{"formula": "monoclinic ZrO2", "sg": "P21/c", "case": "Sn on Zr's site, charge +1, spin 1/2, about C1 symmetry, nucleus: Zr with 7 O at 2.05 to 2.27 Å, 2.27 Å from the atom with the most spin", "xc": "DFT-HSE06", "remark": "the isotropic part is numerically unsure by about 3 MHz; the isotropic part lacks core polarization", "smallest-magnitude principal value of the ⁹¹Zr hyperfine tensor [MHz]": 8.03, "zirconium-91 principal hyperfine coupling (intermediate in magnitude) [MHz]": 8.75, "A(⁹¹Zr) principal value (largest in magnitude) [MHz]": 10.0}